| formula | symmetry | system | method | length of the most stretched Mo–Mo bond at 11.2% tensile strain [Å] | length of the most stretched Mo–Mo bond at 12.5% tensile strain [Å] | length of the most stretched Mo–Mo bond at 15% tensile strain [Å] | length of the most stretched Mo–Mo bond at 17.5% tensile strain [Å] |
|---|---|---|---|---|---|---|---|
| Mo | Im-3m | ordered alloy with Zr on 1 of 16 Mo sites, neutral Mo15Zr cell of symmetry Pm-3m, in tension along [100], other stresses relaxed | r2SCAN | 3.646 | 3.709 | 3.847 | 3.985 |